Simulation summary

Rb2SrSnTe4 (space group I-42m) by PET-MAD-S 1.6 (machine-learned potential) → B0 16 GPa